compound	case	method	remark	result
reaction Ru(acac)3* + O* → Ru(CH3C(O)CHC(CH2)O)(acac)2* + OH* on Ru(0001) precovered with 5.0 O per nm²	1.59 nm² cell, acac: acetylacetonate	harmonic transition-state theory on rev-vdW-DF2	this method missed its lab check on clean surfaces' barriers; may be too fast, as any rise to the separated fragments isn't counted	base-10 logarithm of the per-site forward rate constant in s⁻¹ at 200 °C and unit coverages 2.4; base-10 logarithm of the per-site forward rate constant in s⁻¹ at 300 °C and unit coverages 4.2; base-10 logarithm of the per-site forward rate constant in s⁻¹ at 400 °C and unit coverages 5.5
the reaction Mo(cyclo[CCHCHCHCH])(CH2CHCH2)(CO)2* → Mo(CH2CHCH2)(CO)2* + cyclo[CCHCHCHCH]* on Mo(111)	-	harmonic transition-state theory on r2SCAN+rVV10//rev-vdW-DF2	the same calculation in rev-vdW-DF2 missed its lab check on barriers; the saddle has no imaginary mode on a rigid slab; the barrier may be far too high, as the path may not begin at the reactant's lowest pose	log10 of the rate constant of the forward reaction in s⁻¹ at 200 °C 7.9; log10 of the rate constant of the forward reaction in s⁻¹ at 300 °C 8.8; log10 of the rate constant of the forward reaction in s⁻¹ at 400 °C 9.4; log10 of the reverse rate constant in s⁻¹ at 300 °C, per site at unit coverages -0.6
surface reaction CCHCHCHCCHCH2CO_ads → CH2CHCCHCHCHC_ads + CO_ads over Rh(111)	-	harmonic transition-state theory on RPBE//rev-vdW-DF2	-	log10 of the rate constant of the forward reaction in s⁻¹ at 200 °C 4.8; log10 of the rate constant of the forward reaction in s⁻¹ at 300 °C 6.3; log10 of the rate constant of the forward reaction in s⁻¹ at 400 °C 7.4; log10 of the reverse rate constant in s⁻¹ at 300 °C, per site at unit coverages -4.0
CH2CH(O)CHCH(ads) → CH2CH(O)CHC(ads) + H(ads) on the Ir(111) surface	-	harmonic transition-state theory on rev-vdW-DF2	this method missed its lab check on barriers	log10 of the rate constant of the forward reaction in s⁻¹ at 200 °C 12.3; log10 of the rate constant of the forward reaction in s⁻¹ at 300 °C 12.4; log10 of the rate constant of the forward reaction in s⁻¹ at 400 °C 12.5; log10 of the reverse rate constant in s⁻¹ at 300 °C, per site at unit coverages 8.3